## triclinic Ag23KS8F8 in P1
r²SCAN results
cell volume per atom: 18 Å³ per atom

## V2IrC in P63/mmc
r²SCAN results
mass per unit volume: 11.16 g/cm3
formation energy ΔE_cp relative to the most competing phases: 10 meV/atom
E_coh per atom: 6.64 eV per atom
density of states at the Fermi level: 0.62 per eV per atom

## epsilon-FeSi in P2_13, compare: elements
GGA-PBEsol results
volume calculated with the PBEsol functional: 10.67 Å³ per atom
E_form at the PBEsol level: -0.625 eV per atom
highest PBEsol on-site magnetic moment: 0.00 μB
experiment: formation enthalpy = -80.33 kJ/mol (298 K)

## BiF3 in P-3c1
r2SCAN0 results
theoretical energy gap: 8.1 eV

## triclinic PdBi7Sb24S48 in P1
r2SCAN+rVV10 results
mass per unit volume: 5.03 g/cm3
E_coh per atom: 3.27 eV per atom

## tetragonal BeCu2GeSe4 in I-42m
HSE results
theoretical energy gap: 0.7 eV

## tetragonal MoTiCu6Se8 in P-42m
r2SCANh results
mass per unit volume: 5.46 g/cm3
formation energy ΔE_cp relative to the most competing phases: -20 meV/atom

## monoclinic Sr3Li4Si2N6 in C2/m
r2SCAN+rVV10 results
mass per unit volume: 3.94 g/cm3
formation energy ΔE_cp relative to the most competing phases: -22 meV/atom
E_coh per atom: 4.50 eV per atom

## monoclinic MoHf5N6 in C2/m
GGA-PBEsol results
modulus of rigidity (G): 153 GPa
E-modulus: 392 GPa

## tetragonal Ru5Ta3B2 in P4/mbm, O(i)
r²SCAN results
interstitial oxygen binding energy: 0.60 eV
lattice volume expansion due to a single oxygen interstitial: 8.1 Å3
M_tot(host cell + one O atom) − M_tot(host cell): 0.00 μB

## monoclinic Cu4Ni3Hf2 in C2/m
r²SCAN results
cell volume per atom: 13 Å³ per atom

## rhombohedral Mn2La3Sb3O14 in R-3m, (01-12) surface plane
r²SCAN results
surface energy: 1.1 J m-2

## orthorhombic Cu3RhSm4 in Pmm2
r²SCAN results
cell volume per atom: 22 Å³ per atom

## monoclinic GaHgAgS3 in Cm, (20-1) surface plane
r²SCAN results
surface energy: 0.3 J m-2

## orthorhombic Y2Ge5 in Pmmn, dilute solid solution of gallium
r²SCAN results
gallium heat of solution: -0.01 eV
enthalpy of solution of Ga at saturation: 0.14 eV
lattice volume change per dissolved gallium atom: 1.5 Å3

## Bi3ScO6 in R-3
G0W0 with the Bethe-Salpeter equation (from r2SCAN) results
remark: estimated for the indirect exciton, with the direct one at 3.61 eV
theoretical optical energy gap from BSE on top of G0W0: 3.46 eV

## Ca3BN3 in P4/mmm
r2SCAN+rVV10 results
bulk modulus: 90 GPa

## orthorhombic Sn4Te3S in Pmn2_1
HSE results
magnetization M: 0.0 μB per atom

## RbTa3O8 in P21/m, no spin
r²SCAN results
theoretical energy gap: 4.2 eV

## monoclinic PbSrO2 in P2_1/m
r²SCAN results
modulus of rigidity (G): 14 GPa
E-modulus: 35 GPa

## cubic AlPdMgLi in F-43m, (110) surface plane
r²SCAN results
work function Φ: 4.1 eV

## cubic AlNi6Ge in Fm-3m, elements: metals
r²SCAN results
lowest formation energy of an A_B + B_A antisite defect pair: -0.18 eV

## orthorhombic PrKF4 in Pnma, H(i)
r2SCAN+rVV10, against HSE06's band edges results
remark: 4f levels left out
distance of the deepest charge transition level from the closer band edge: 3.32 eV
donor level below the CBM: 3.32 eV
acceptor transition level relative to the valence band maximum: 6.22 eV
E_f(H_i⁺, E_F = E_VBM): -3.42 eV

## Nd2TeS2 in Pnma
HSE results
remark: 4f levels left out
theoretical energy gap: 0.7 eV